Relaxed structures from a DFT study of interstitial N near the interface of SiO2 on Si3N4

They can include metastable forms and reference structures, such as a clean host or a free molecule. Learned potentials proposed many of the starting structures, and made any amorphous part.

A periodic cell (H11N82O75Si97, net moment 1 μB), relaxed in r2SCAN:
265
Lattice="11.3 0 0 0 11.3 0 0.0291 0.0511 25.4063" pbc="T T T"
O 6.311 10.154 0.137
Si 6.877 8.633 0.242
N 1.802 6.48 0.335
Si 3.217 9.747 0.306
O 10.51 10.595 0.309
O 8.989 5.916 0.373
N 10.725 7.868 0.415
Si 9.63 2.259 0.677
O 4.989 5.942 0.799
N 4.191 8.381 0.811
O 11.086 2.948 0.924
N 1.677 9.277 0.867
Si 1.156 2.017 1.049
Si 6.119 4.816 1.088
N 3.782 11.161 1.085
N 8.306 3.107 1.285
Si 3.479 3.835 1.317
Si 5.516 10.924 1.279
Si 10.015 6.624 1.404
N 6.269 1.054 1.612
O 2.559 2.542 1.662
N 5.087 3.525 1.727
N 9.263 0.872 1.817
N 6.636 7.976 1.83
Si 10.621 11.13 1.873
N 11.208 5.509 1.989
Si 1.529 6.137 1.954
Si 7.779 1.605 2.071
N 0.679 0.884 2.209
N 2.717 4.967 2.331
N 7.111 5.291 2.433
Si 5.036 8.426 2.372
Si 1.305 9.195 2.563
Si 5.522 2.169 2.723
Si 8.041 3.901 2.799
N 10.982 9.772 2.842
N 5.213 10.066 2.798
N 9.159 7.109 2.901
H 10.27 9.056 2.945
Si 3.762 11.028 2.878
Si 7.402 6.933 2.951
N 1.478 7.545 3.067
N 7.08 2.556 3.413
Si 10.987 4.611 3.441
H 3.632 6.892 3.465
N 2.388 10.185 3.494
N 4.309 1.274 3.628
N 0.886 3.423 3.734
N 9.5 3.84 3.727
N 4.413 7.491 3.686
Si 0.712 1.692 3.823
Si 2.389 4.246 3.846
H 9.722 1.838 4.078
N 10.469 1.268 4.441
Si 9.666 6.705 4.536
N 11.171 5.984 4.635
N 6.839 7.371 4.586
N 2.427 5.673 4.73
Si 1.346 6.918 4.716
N 1.962 1.136 4.9
N 3.435 3.524 4.993
Si 3.526 1.862 5.099
N 8.451 5.532 5.125
Si 1.903 10.707 5.081
H 7.429 2.436 5.22
Si 5.253 7.202 5.156
Si 9.049 3.995 5.452
N 0.338 10.382 5.65
Si 10.29 0.283 5.766
Si 7.797 6.827 5.928
N 9.28 7.757 5.854
N 8.095 2.677 5.965
Si 3.311 4.986 5.962
N 4.876 5.657 6.022
N 1.847 7.698 6.207
N 3.096 10.129 6.206
H 5.589 10.683 6.319
N 8.931 10.653 6.271
H 10.883 4.953 6.373
N 10.202 4.253 6.648
N 5.072 8.267 6.555
N 4.196 1.527 6.67
Si 3.358 8.512 6.784
Si 9.308 9.058 6.9
Si 4.327 11.115 6.91
N 10.751 0.822 7.297
N 2.272 5.161 7.371
Si 5.81 5.256 7.43
N 7.014 6.541 7.404
Si 0.377 10.612 7.355
Si 7.505 2.461 7.56
N 6.099 3.53 7.641
Si 1.816 6.787 7.736
Si 8.004 10.872 7.75
N 7.706 9.14 7.755
N 6.823 0.842 7.905
Si 6.332 8.12 7.857
N 10.777 9.271 7.948
N 1.661 0.179 8.112
Si 4.702 2.546 8.067
Si 10.276 3.751 8.244
N 0.613 3.118 8.276
N 3.161 7.679 8.314
Si 0.544 1.453 8.398
N 8.963 2.658 8.529
Si 1.969 4.047 8.632
N 4.264 10.813 8.636
N 4.91 5.527 8.842
N 3.308 3.106 8.883
N 0.582 6.95 8.951
Si 5.683 0.353 9.209
N 8.885 11.132 9.211
Si 0.255 8.609 9.311
Si 4.284 6.993 9.431
Si 2.654 10.926 9.373
N 5.601 8.126 9.459
Si 9.451 1.415 9.636
N 10.22 4.838 9.569
H 5.272 4.968 9.607
N 5.145 1.853 9.684
N 1.719 9.547 9.875
N 11.133 1.181 9.966
H 9.364 4.808 10.104
N 1.688 4.81 10.163
Si 0.229 5.729 10.199
N 6.444 10.621 10.295
Si 3.639 2.308 10.405
N 2.543 0.955 10.596
Si 8.027 11.131 10.672
Si 5.813 9.12 10.837
N 10.905 8.721 10.895
N 8.423 1.551 11.001
N 3.829 6.476 11.021
H 8.788 7.101 10.987
Si 0.896 0.913 11.287
Si 2.89 5.012 11.357
Si 1.171 9.255 11.481
N 3.641 3.469 11.737
Si 9.956 7.571 11.747
N 11.134 6.266 11.823
O 6.949 8.69 11.948
N 4.401 9.161 11.891
Si 3.726 7.614 12.308
N 0.954 10.747 12.259
N 8.553 10.719 12.269
N 0.223 2.151 12.388
N 2.008 8.026 12.422
Si 8.787 1.107 12.569
O 2.195 5.429 12.781
O 5.634 4.684 12.94
Si 1.105 6.626 12.937
O 10.371 1.24 12.971
Si 7.307 9.881 13.032
N 5.983 11.026 13.056
Si 4.489 3.556 13.303
N 9.573 8.197 13.295
Si 4.519 10.202 13.317
H 10.126 9.027 13.491
O 3.224 11.135 13.545
O 5.227 2.175 13.638
N 4.646 7.006 13.727
O 7.828 1.631 13.754
Si 1.645 10.834 13.816
Si 6.022 5.936 13.9
O 7.466 6.732 13.868
Si 6.315 1.087 14.031
Si 0.266 2.131 14.115
O 1.265 3.352 14.455
O 0.743 6.923 14.502
Si 8.401 7.93 14.513
O 0.989 0.748 14.611
O 3.678 3.862 14.721
N 7.486 9.394 14.676
O 1.386 9.505 14.686
N 4.763 9.49 14.893
N 10.298 2.606 15.148
Si 4.457 7.858 15.219
O 6.231 5.152 15.317
Si 1.45 8.072 15.432
O 6.241 0.461 15.532
Si 2.366 3.43 15.621
Si 6.184 10.113 15.666
O 2.964 7.612 15.753
O 9.144 7.753 15.934
O 2.508 1.955 16.349
O 5.566 7.362 16.321
O 1.705 4.501 16.701
Si 6.333 5.964 16.707
Si 10.31 2.139 16.789
O 10.528 5.796 16.86
O 0.798 8.273 16.89
O 8.813 1.668 17.127
O 0.102 1.012 17.205
Si 9.317 6.801 17.23
O 7.825 6.131 17.328
O 6.065 9.873 17.273
Si 1.699 0.937 17.396
Si 0.292 4.761 17.516
O 1.974 10.606 17.485
O 10.755 3.399 17.685
O 5.481 5.118 17.743
Si 1.212 9.288 18.102
O 4.663 2.802 18.375
Si 7.996 1.784 18.506
O 6.893 0.647 18.578
O 7.261 3.227 18.617
O 9.665 7.549 18.641
Si 5.832 10.761 18.62
Si 5.794 3.905 18.747
O 11.089 9.752 18.734
O 4.397 0.187 18.795
O 2.242 1.559 18.8
O 0.567 5.293 19.002
Si 3.818 1.658 19.157
O 2.072 8.421 19.207
Si 9.983 8.876 19.537
O 9.055 1.477 19.681
O 8.563 9.6 19.783
O 6.037 9.864 19.96
O 5.724 4.632 20.183
O 3.839 6.596 20.207
Si 2.519 7.516 20.502
Si 0.749 5.055 20.584
O 3.938 2.155 20.688
O 1.836 3.86 20.731
Si 7.379 9.865 20.872
O 10.62 8.762 21.04
Si 4.835 5.639 21.083
O 1.359 6.498 21.055
Si 8.975 1.009 21.226
O 10.662 4.608 21.353
O 7.665 0.055 21.497
Si 3.13 3.281 21.516
O 10.241 0.08 21.608
O 2.928 8.524 21.716
O 8.965 2.439 21.996
O 3.984 4.582 21.982
O 5.801 6.559 21.97
O 7.289 8.731 22.029
Si 10.844 9.973 22.128
O 1.12 10.289 22.369
Si 10.039 3.567 22.473
O 2.655 2.475 22.809
Si 6.82 7.415 22.878
O 11.273 2.678 22.998
Si 2.202 9.242 22.961
O 8.095 6.487 23.278
O 10.131 9.463 23.484
Si 1.397 2.935 23.678
O 9.318 4.315 23.722
O 1.44 4.619 23.75
O 1.295 8.164 23.778
O 3.68 6.556 23.997
O 3.229 9.861 24.064
Si 8.322 5.368 24.444
N 6.116 7.792 24.395
Si 2.541 5.509 24.567
H 9.53 1.817 24.715
O 1.502 1.867 24.896
O 6.906 4.777 25.022
Si 4.702 7.178 25.131
Si 9.966 9.273 25.075
O 3.361 4.245 25.174
O 8.449 8.891 25.35
Si 1.082 7.999 25.368

A periodic cell (H11N82O75Si97, charge +1), relaxed in r2SCAN:
265
Lattice="11.3 0 0 0 11.3 0 0.0291 0.0511 25.4063" pbc="T T T"
O 6.302 10.148 0.133
Si 6.872 8.629 0.236
N 1.796 6.474 0.33
Si 3.212 9.739 0.305
O 10.509 10.589 0.308
O 8.997 5.9 0.369
N 10.719 7.866 0.417
Si 9.633 2.252 0.67
O 4.99 5.933 0.787
N 4.186 8.371 0.807
O 11.083 2.95 0.929
N 1.673 9.271 0.869
Si 1.153 2.017 1.048
Si 6.12 4.807 1.073
N 3.774 11.153 1.088
N 8.301 3.097 1.27
Si 3.478 3.832 1.315
Si 5.508 10.916 1.276
Si 10.014 6.618 1.401
N 6.262 1.045 1.608
O 2.555 2.541 1.665
N 5.087 3.519 1.719
N 9.263 0.868 1.815
N 6.631 7.971 1.826
Si 10.621 11.125 1.87
N 11.209 5.51 1.992
Si 1.531 6.134 1.951
Si 7.774 1.595 2.058
N 0.675 0.884 2.21
N 2.72 4.966 2.331
N 7.109 5.284 2.425
Si 5.03 8.418 2.366
Si 1.303 9.192 2.565
Si 5.518 2.162 2.718
Si 8.037 3.892 2.777
N 10.979 9.771 2.847
N 5.206 10.057 2.797
Si 7.398 6.926 2.939
N 9.153 7.102 2.903
H 10.267 9.054 2.937
Si 3.757 11.022 2.88
N 1.479 7.543 3.068
N 7.08 2.55 3.401
Si 10.983 4.617 3.44
H 3.634 6.877 3.458
N 2.383 10.182 3.504
N 4.306 1.268 3.63
N 0.879 3.427 3.737
N 9.488 3.853 3.72
N 4.41 7.481 3.683
Si 0.707 1.696 3.82
Si 2.386 4.243 3.843
H 9.705 1.806 4.039
N 10.463 1.282 4.443
Si 9.666 6.72 4.538
N 11.166 5.992 4.639
N 6.835 7.348 4.587
N 2.421 5.668 4.732
Si 1.346 6.918 4.714
N 1.953 1.139 4.903
N 3.434 3.521 4.992
Si 3.522 1.858 5.101
Si 1.892 10.711 5.086
H 7.407 2.442 5.193
N 8.463 5.543 5.157
Si 5.242 7.189 5.153
Si 9.035 3.984 5.434
N 0.326 10.396 5.663
Si 10.279 0.296 5.764
Si 7.794 6.838 5.941
N 9.269 7.776 5.853
N 8.058 2.688 5.951
Si 3.306 4.979 5.96
N 4.867 5.658 6.029
N 1.849 7.697 6.209
N 3.074 10.138 6.229
H 10.893 4.934 6.327
N 8.917 10.674 6.27
H 5.557 10.661 6.406
N 10.202 4.25 6.624
N 5.064 8.26 6.554
N 4.176 1.526 6.682
Si 3.349 8.519 6.787
Si 9.296 9.079 6.899
Si 4.287 11.123 6.958
N 10.74 0.847 7.295
N 2.277 5.163 7.374
Si 5.792 5.263 7.442
N 7.005 6.547 7.414
Si 0.362 10.63 7.367
Si 7.463 2.479 7.542
N 6.061 3.535 7.651
Si 1.822 6.789 7.736
Si 7.978 10.891 7.743
N 7.694 9.156 7.751
N 6.795 0.861 7.917
Si 6.33 8.129 7.865
N 10.761 9.285 7.954
N 1.634 0.198 8.144
Si 4.672 2.541 8.085
Si 10.249 3.79 8.236
N 0.583 3.154 8.274
N 3.164 7.686 8.321
Si 0.532 1.486 8.392
N 8.923 2.711 8.5
Si 1.959 4.061 8.636
N 4.221 10.832 8.69
N 3.263 3.079 8.886
N 4.897 5.535 8.859
N 0.585 6.947 8.946
Si 5.663 0.364 9.236
N 8.879 11.164 9.184
Si 0.238 8.602 9.303
Si 4.29 7.011 9.447
Si 2.605 10.953 9.427
N 5.61 8.142 9.473
Si 9.398 1.464 9.586
N 10.215 4.858 9.576
H 5.271 4.979 9.62
N 5.099 1.852 9.712
N 1.697 9.542 9.877
N 11.087 1.264 9.957
H 9.349 4.865 10.096
N 1.7 4.816 10.174
Si 0.241 5.734 10.205
N 6.465 10.642 10.301
Si 3.573 2.292 10.422
N 2.419 0.981 10.67
Si 8.051 11.166 10.671
N 10.899 8.685 10.893
Si 5.856 9.138 10.851
N 8.427 1.574 10.983
N 3.845 6.498 11.04
H 8.787 7.051 11.041
Si 0.67 0.845 11.341
Si 2.919 5.018 11.362
Si 1.168 9.208 11.473
N 3.672 3.471 11.724
N 11.159 6.249 11.839
Si 9.965 7.54 11.769
O 7.028 8.738 11.94
N 4.451 9.19 11.918
N 8.704 10.745 12.23
Si 3.755 7.646 12.324
N 0.93 10.68 12.282
N 2.025 8.017 12.424
Si 9.077 1.154 12.48
N 10.78 1.622 12.562
O 2.221 5.409 12.792
O 5.619 4.753 12.919
Si 1.138 6.609 12.944
Si 7.432 9.932 13.012
N 6.085 11.07 13.046
Si 4.556 3.545 13.255
N 9.618 8.168 13.323
Si 4.597 10.258 13.326
H 10.189 8.985 13.519
O 5.453 2.262 13.607
O 3.234 11.13 13.556
O 8.083 1.592 13.717
N 4.657 7.06 13.752
Si 1.668 10.745 13.814
Si 6.018 5.973 13.909
O 7.467 6.757 13.893
Si 6.522 1.138 13.981
Si 0.177 1.921 14.045
O 1.251 3.097 14.182
O 0.817 6.87 14.526
Si 8.426 7.939 14.529
O 0.856 0.583 14.627
O 3.637 3.748 14.633
O 1.451 9.438 14.705
N 7.576 9.44 14.663
O 9.567 3.461 14.935
N 4.844 9.556 14.905
Si 4.513 7.925 15.243
N 10.281 2.491 15.253
O 6.195 5.167 15.318
Si 2.296 3.287 15.44
O 6.403 0.527 15.495
Si 1.508 8.016 15.465
Si 6.286 10.182 15.647
O 3.036 7.64 15.816
O 9.146 7.74 15.96
O 2.457 1.843 16.219
O 5.629 7.407 16.329
O 1.53 4.326 16.48
Si 6.327 5.975 16.71
O 10.492 5.732 16.856
O 0.811 8.208 16.901
Si 10.276 2.037 17.004
O 0.114 0.951 17.206
O 8.763 1.598 17.18
Si 9.306 6.77 17.243
O 7.819 6.1 17.337
O 6.15 9.944 17.255
Si 1.732 0.871 17.358
Si 0.262 4.695 17.477
O 1.974 10.551 17.468
O 5.453 5.141 17.742
O 10.682 3.362 17.772
Si 1.213 9.236 18.107
O 4.671 2.795 18.356
Si 7.941 1.799 18.566
O 7.259 3.261 18.592
Si 5.822 10.758 18.625
O 6.822 0.698 18.687
O 2.258 1.572 18.719
Si 5.779 3.921 18.734
O 9.68 7.502 18.655
O 11.086 9.714 18.718
O 4.368 0.16 18.755
O 0.678 5.221 18.926
Si 3.827 1.646 19.131
O 2.083 8.399 19.211
Si 9.979 8.846 19.538
O 9.048 1.492 19.693
O 8.557 9.575 19.762
O 6.029 9.842 19.947
O 5.721 4.617 20.18
O 3.836 6.568 20.216
Si 0.768 5.011 20.536
Si 2.518 7.487 20.505
O 3.93 2.118 20.667
O 1.852 3.823 20.717
Si 7.376 9.843 20.859
O 1.339 6.465 21.011
O 10.616 8.748 21.038
Si 4.836 5.617 21.094
Si 8.974 0.995 21.24
O 10.666 4.564 21.281
Si 3.14 3.248 21.514
O 7.669 11.333 21.485
O 10.247 0.067 21.59
O 2.915 8.49 21.723
O 8.963 2.423 22.008
O 3.994 4.547 21.983
O 5.804 6.537 21.975
O 7.285 8.714 22.015
Si 10.845 9.962 22.125
Si 10.047 3.56 22.448
O 1.122 10.275 22.356
O 2.66 2.449 22.807
Si 6.819 7.405 22.876
O 11.283 2.674 22.973
Si 2.197 9.227 22.961
O 8.101 6.49 23.277
O 10.126 9.464 23.48
Si 1.401 2.927 23.669
O 9.336 4.327 23.691
O 1.445 4.611 23.732
O 1.281 8.158 23.779
O 3.674 6.548 23.99
O 3.223 9.849 24.062
Si 8.332 5.362 24.433
N 6.111 7.788 24.389
Si 2.536 5.503 24.562
H 9.543 1.813 24.707
O 1.493 1.867 24.895
O 6.914 4.771 25.01
Si 4.698 7.172 25.123
Si 9.961 9.27 25.072
O 3.352 4.238 25.172
O 8.443 8.887 25.346
Si 1.075 7.993 25.369

A periodic cell (H11N82O75Si97, charge +3), relaxed in r2SCAN:
265
Lattice="11.3 0 0 0 11.3 0 0.0291 0.0511 25.4063" pbc="T T T"
O 6.315 10.153 0.125
Si 6.902 8.642 0.23
N 1.823 6.483 0.312
Si 3.223 9.755 0.284
O 10.551 10.597 0.293
O 8.992 5.912 0.381
N 10.742 7.875 0.4
Si 9.651 2.25 0.637
O 5 5.962 0.807
N 4.201 8.386 0.794
O 11.092 2.954 0.926
N 1.697 9.271 0.867
Si 1.165 2.025 1.04
Si 6.117 4.819 1.061
N 3.79 11.161 1.091
N 8.312 3.085 1.236
Si 3.489 3.834 1.301
Si 5.523 10.927 1.257
Si 10.036 6.627 1.377
N 6.27 1.05 1.601
O 2.566 2.548 1.669
N 5.097 3.527 1.719
N 9.282 0.867 1.816
N 6.652 7.989 1.839
Si 10.644 11.125 1.847
Si 1.556 6.143 1.928
Si 7.789 1.591 2.033
N 11.231 5.526 1.977
N 0.684 0.895 2.213
N 2.737 4.973 2.321
N 7.12 5.279 2.415
Si 5.038 8.414 2.352
Si 1.321 9.194 2.555
Si 5.535 2.174 2.709
Si 8.05 3.883 2.731
N 10.998 9.776 2.838
N 5.204 10.06 2.777
Si 7.423 6.911 2.914
N 9.17 7.085 2.916
H 10.283 9.059 2.921
Si 3.764 11.044 2.877
N 1.504 7.548 3.058
N 7.104 2.55 3.384
Si 11.001 4.628 3.413
H 3.682 6.848 3.442
N 2.397 10.192 3.491
N 4.321 1.276 3.625
N 0.89 3.439 3.735
N 9.492 3.881 3.685
N 4.443 7.47 3.68
Si 0.715 1.708 3.812
Si 2.401 4.25 3.828
H 9.695 1.587 3.877
N 10.469 1.316 4.461
Si 9.702 6.727 4.543
N 11.194 5.99 4.638
N 6.874 7.236 4.603
N 2.45 5.676 4.721
Si 1.371 6.923 4.695
N 1.958 1.145 4.9
N 3.437 3.521 4.989
Si 3.531 1.86 5.089
Si 5.257 7.137 5.149
Si 1.905 10.715 5.068
H 7.413 2.394 5.188
N 8.555 5.51 5.271
Si 9.067 3.89 5.384
N 0.34 10.382 5.643
Si 10.29 0.281 5.748
N 8.071 2.64 5.942
N 9.28 7.775 5.856
Si 3.306 4.971 5.955
N 4.875 5.638 6.041
Si 7.831 6.82 5.988
N 1.854 7.703 6.194
N 3.1 10.133 6.198
H 10.947 4.859 6.275
H 5.594 10.645 6.33
N 8.931 10.663 6.274
N 5.079 8.226 6.543
N 10.249 4.18 6.58
N 4.206 1.517 6.66
Si 3.352 8.517 6.762
Si 9.313 9.074 6.908
Si 4.333 11.111 6.907
N 10.756 0.828 7.277
Si 0.384 10.611 7.343
N 2.26 5.164 7.358
N 7.016 6.534 7.439
Si 7.481 2.452 7.541
Si 5.807 5.244 7.455
N 6.087 3.522 7.638
Si 1.81 6.796 7.719
N 7.709 9.142 7.759
Si 8.001 10.877 7.755
N 6.817 0.837 7.909
Si 6.345 8.114 7.89
N 10.772 9.285 7.943
N 1.652 0.181 8.117
Si 4.684 2.537 8.058
Si 10.236 3.771 8.232
N 0.57 3.138 8.255
N 3.169 7.683 8.301
Si 0.533 1.453 8.388
N 8.943 2.671 8.503
Si 1.959 4.062 8.621
N 4.262 10.801 8.631
N 3.27 3.083 8.862
N 4.893 5.517 8.854
N 0.58 6.959 8.929
Si 5.674 0.35 9.215
N 8.892 11.148 9.215
Si 0.24 8.611 9.304
Si 4.277 6.988 9.446
Si 2.657 10.908 9.364
N 10.183 4.881 9.519
N 5.597 8.12 9.473
Si 9.426 1.445 9.633
H 5.244 4.956 9.623
N 5.123 1.851 9.674
N 1.705 9.54 9.87
N 11.126 1.234 9.97
H 9.303 4.923 10.014
N 1.652 4.803 10.143
Si 0.208 5.747 10.177
N 6.447 10.621 10.29
Si 3.614 2.293 10.391
N 2.544 0.924 10.587
Si 8.023 11.138 10.68
H 8.762 7.1 10.941
N 10.879 8.719 10.88
Si 5.814 9.122 10.853
N 8.392 1.577 10.982
N 3.787 6.467 11.021
Si 0.918 0.894 11.272
Si 2.848 4.999 11.354
Si 1.14 9.243 11.478
N 3.564 3.432 11.727
Si 9.915 7.567 11.726
N 11.105 6.269 11.795
O 6.969 8.717 11.946
N 4.395 9.155 11.889
Si 3.705 7.614 12.312
N 0.904 10.746 12.256
N 8.556 10.77 12.291
N 0.4 2.228 12.369
N 1.979 8.021 12.412
Si 8.723 1.166 12.56
O 2.127 5.394 12.769
Si 1.068 6.622 12.931
O 10.31 1.48 12.966
O 5.488 4.652 12.981
Si 7.317 9.893 13.052
N 5.978 11.041 13.055
Si 4.367 3.502 13.317
N 9.516 8.168 13.272
Si 4.516 10.2 13.319
H 10.117 8.945 13.533
O 3.19 11.109 13.526
O 7.777 1.699 13.746
O 5.139 2.163 13.726
N 4.596 7.005 13.724
Si 1.626 10.783 13.812
Si 5.944 5.904 13.921
O 7.397 6.686 13.87
Si 6.278 1.095 14.055
Si 0.179 1.998 14.078
O 0.714 6.904 14.496
Si 8.356 7.876 14.506
O 0.951 0.703 14.613
O 3.36 3.748 14.634
N 7.476 9.367 14.678
O 1.335 9.475 14.685
O 0.849 3.357 14.838
N 4.752 9.494 14.884
Si 4.433 7.866 15.219
N 10.636 2.836 15.307
O 6.122 5.118 15.338
Si 1.421 8.042 15.447
O 6.261 0.441 15.538
O 2.943 7.608 15.747
Si 6.182 10.09 15.673
Si 2.273 3.408 15.8
O 9.152 7.67 15.893
O 5.56 7.367 16.293
O 2.441 1.917 16.414
Si 6.29 5.96 16.715
O 1.749 4.555 16.831
O 10.502 5.721 16.934
O 0.786 8.226 16.908
Si 10.474 2.239 16.979
O 8.915 1.896 17.066
Si 9.291 6.765 17.234
O 0.115 0.974 17.284
O 7.796 6.101 17.298
O 6.048 9.835 17.266
Si 1.711 0.863 17.504
O 1.987 10.547 17.517
Si 0.338 4.838 17.676
O 5.433 5.162 17.779
O 10.964 3.398 17.958
Si 1.213 9.227 18.135
O 6.994 0.619 18.394
Si 8.017 1.831 18.431
O 4.607 2.85 18.367
O 7.215 3.229 18.573
O 9.627 7.543 18.624
Si 5.885 10.782 18.584
O 11.091 9.719 18.734
O 4.47 0.24 18.763
Si 5.763 3.927 18.753
O 2.264 1.504 18.879
O 0.62 5.479 19.103
Si 3.85 1.671 19.186
O 2.073 8.375 19.235
Si 9.971 8.858 19.534
O 9.064 1.501 19.612
O 8.569 9.606 19.776
O 6.062 9.919 19.944
O 5.738 4.621 20.203
O 3.873 6.6 20.238
Si 2.566 7.524 20.551
O 3.993 2.175 20.708
O 1.875 3.891 20.732
Si 0.805 5.113 20.673
Si 7.393 9.896 20.865
O 10.615 8.748 21.036
Si 4.864 5.635 21.109
Si 8.996 1.034 21.167
O 1.438 6.522 21.2
O 10.707 4.645 21.396
O 7.683 0.096 21.46
O 10.252 0.088 21.55
Si 3.162 3.292 21.528
O 2.986 8.579 21.72
O 8.996 2.466 21.934
O 4.012 4.587 22.02
O 5.843 6.554 21.984
O 7.294 8.767 22.032
Si 10.845 9.985 22.094
O 1.119 10.305 22.345
Si 10.055 3.577 22.467
O 2.661 2.466 22.8
Si 6.854 7.435 22.864
Si 2.217 9.282 22.941
O 11.27 2.669 23.012
O 8.135 6.521 23.29
O 10.13 9.489 23.463
Si 1.404 2.923 23.665
O 9.316 4.302 23.727
O 1.452 4.608 23.747
O 1.319 8.197 23.767
O 3.7 6.559 23.98
O 3.233 9.905 24.059
Si 8.335 5.375 24.43
N 6.145 7.793 24.398
Si 2.562 5.505 24.537
H 9.569 1.773 24.69
O 1.518 1.864 24.897
O 6.912 4.793 25.01
Si 9.985 9.284 25.046
Si 4.721 7.176 25.107
O 3.388 4.252 25.164
Si 1.098 7.998 25.343
O 8.475 8.918 25.385
